PdAuZn (I4mm, No. 107) was studied in LDA, where its density of states within about 0.2 eV of the Fermi level equals 0.314 states/eV per atom and its mean Fermi velocity equals 8.348 10⁵ m/s.